Simulation summary

| crystal | symmetry | functional | formation energy [eV per atom] |
|---|---|---|---|
| YMoGe | Pnma, orthorhombic | r2SCAN | -0.6 |
| Ca2Mg3Ni2 | C2/m, monoclinic | r2SCAN | -0.1 |